RPA@r2SCAN gives ordered Si₀.₈₇₅Ge₀.₁₂₅ in Cm, No. 8 a mixing energy relative to Si and Ge in the P63/mmc structure of -2.086 meV/atom.
LDA predicts that ordered Si₀.₃₇₅Ge₀.₆₂₅ in Cm, No. 8 (remark: doubtful: it includes the strain energy of another functional's geometry) has a mixing energy relative to Si and Ge in the P63/mmc structure of 16.66 meV/atom.